DFT results

## Sr4NiPtCu2P4 (space group Imm2), -2% biaxial strain in the (001) plane
HSE results
mean density of states in a window of roughly ±0.4 eV centred on E_F: 0.199 states/eV per atom
ΔE vs. the undeformed cell: 7.499 meV atom⁻¹
⟨σ_∥⟩ (tension positive): -3.161 GPa

## AsBi₃Hg₂Sn₂ (space group No. 5)
optB86b-vdW results
mean density of states in a window of roughly ±0.4 eV centred on E_F: 0.208 states/eV per atom

## In₂PbSn (space group No. 22)
HSE results
mean density of states in a window of roughly ±0.4 eV centred on E_F: 0.445 states/eV per atom
mixing energy relative to InSn and InPb in the I41/amd structure: 4.460 meV atom⁻¹

## Sc₇Sn₄Zr (space group No. 121)
r²SCAN results
mean density of states in a window of roughly ±0.4 eV centred on E_F: 0.724 states/eV per atom

## CNTi₂ (space group No. 156)
optB88-vdW results
mean density of states in a window of roughly ±0.4 eV centred on E_F: 0.316 states/eV per atom

## Ti2Se3Te (space group P-6m2)
MS2 results
mean density of states in a window of roughly ±0.4 eV centred on E_F: 0.542 states/eV per atom

## Nb₃NiPd₂Ti₆ (space group No. 65)
r²SCAN results
mean density of states in a window of roughly ±0.4 eV centred on E_F: 0.992 states/eV per atom
ω_max(Γ) of the simulation cell: 264.5 cm-1
mixing energy relative to Ti₂NbPd and Ti₂NbNi in the P4/mmm structure: 9.551 meV atom⁻¹

## rock-salt InN (space group Fm-3m)
MS-B86bl results
mean density of states in a window of roughly ±0.4 eV centred on E_F: 0.210 states/eV per atom

## C₂GeSi₉ (space group No. 25), +2.4% axial strain along [100] at fixed cross-section
rev-vdW-DF2 results
mean density of states in a window of roughly ±0.4 eV centred on E_F: 0.045 states/eV per atom

## Al₃In₅ (space group No. 38)
HISS results
mean density of states in a window of roughly ±0.4 eV centred on E_F: 0.373 states/eV per atom
ω_max(Γ) of the simulation cell: 169.4 cm-1

## CuW₅ (space group No. 65)
LDA results
mean density of states in a window of roughly ±0.4 eV centred on E_F: 0.869 states/eV per atom

## Au₈HfScZn₂ (space group No. 2), at 4.5 gigapascals
LDA results
mean density of states in a window of roughly ±0.4 eV centred on E_F: 0.318 states/eV per atom

## MoSiTi (space group No. 46)
vdW-DF3-opt1 results
mean density of states in a window of roughly ±0.4 eV centred on E_F: 0.786 states/eV per atom
mixing energy relative to Ti₂Si and Mo₂Si in the I4/mcm structure: -59.80 meV atom⁻¹

## Ba3Ti2S6 (space group I4/mmm), -1% biaxial strain in the (001) plane
r²SCAN results
mean density of states in a window of roughly ±0.4 eV centred on E_F: 0.530 states/eV per atom
spin polarization near E_F: 65.15 %
highest spin magnetic moment among all atomic sites: 0.572 μB

## Ge₂HfSi₆Ti₂Zr (space group No. 5)
HSE results
mean density of states in a window of roughly ±0.4 eV centred on E_F: 0.274 states/eV per atom
ω_max(Γ) of the simulation cell: 398.8 cm-1
mixing energy relative to HfTiGeSi₃ and ZrTiGeSi₃ in the C2 structure: 0.014 meV atom⁻¹

## AlCaIr₂Y (space group No. 5)
HSE results
mean density of states in a window of roughly ±0.4 eV centred on E_F: 0.370 states/eV per atom

## B1 CTa
LDA results
mean density of states in a window of roughly ±0.4 eV centred on E_F: 0.319 states/eV per atom

## Be₃Fe (space group No. 123), -0.8% axial strain in the [110] direction
rev-vdW-DF2 results
remark: not the ground state
mean density of states in a window of roughly ±0.4 eV centred on E_F: 0.532 states/eV per atom
highest spin magnetic moment among all atomic sites: 0.971 μB
ΔE vs. the undeformed cell: 0.427 meV atom⁻¹
uniaxial normal stress (compression negative): -2.218 GPa

## CrCu₃SeTe₃ (space group No. 160)
HISS results
mean density of states in a window of roughly ±0.4 eV centred on E_F: 0.358 states/eV per atom
spin polarization near E_F: 35.90 %
highest spin magnetic moment among all atomic sites: 3.198 μB
mixing energy relative to CrCu₃Se₄ and CrCu₃Te₄ in the P-43m structure: 1.66 meV atom⁻¹

## Ag₁₀InSn (space group No. 12)
LDA results
mean density of states in a window of roughly ±0.4 eV centred on E_F: 0.280 states/eV per atom

## Al₂InLi₃Y₆ (space group No. 71)
HSE12s results
mean density of states in a window of roughly ±0.4 eV centred on E_F: 0.597 states/eV per atom

## AsSc₂Se (space group No. 12)
HSE03 results
mean density of states in a window of roughly ±0.4 eV centred on E_F: 0.368 states/eV per atom

## NiPt5Cu4Ga2 (space group C2/m)
HSE results
mean density of states in a window of roughly ±0.4 eV centred on E_F: 0.271 states/eV per atom

## Bi₃Cd₃In₃S₂Se (space group No. 8)
GGA-PBEsol results
mean density of states in a window of roughly ±0.4 eV centred on E_F: 0.111 states/eV per atom
G_VRH: 12.95 GPa
Hill-averaged Young's modulus: 35.18 GPa
ν_H: 0.359
polycrystalline longitudinal elastic wave velocity v_l: 3.046 km/s
aggregate shear-wave velocity V_S: 1.431 km/s